formula & symmetry & system & functional & remark & result \\
\hline
monoclinic ordered Cs$_{0.5}$Rb$_{1.5}$Se$_{3}$ & No. 8 & under biaxial strain of -4.5% in the (001) plane, other dimensions fixed & HSE06@PBE & - & calculated band gap 1.26 eV \\
monoclinic ordered Si$_{0.5}$Sn$_{0.5}$ & No. 15 & - & DFT-PBE & - & unit-cell parameter a 8.580 Å; b lattice parameter 8.576 Å; lattice parameter c 7.290 Å; density 4.444 g cm⁻³; average nearest-neighbor distance 2.506 Å; angle β between the conventional lattice vectors a and c 125.1 ° \\
SnSi2Ge3 & Imm2 & -2.4% biaxial strain in the (001) plane & GFN1-xTB (tight binding) & without LO-TO splitting & maximum zone-center phonon frequency (no LO-TO splitting) 365 cm-1 \\
Mn2PBr & R-3m & on the lattice of Mn2PCl & DFT-PBEsol & - & largest atomic spin magnetic moment 3.515 Bohr magnetons \\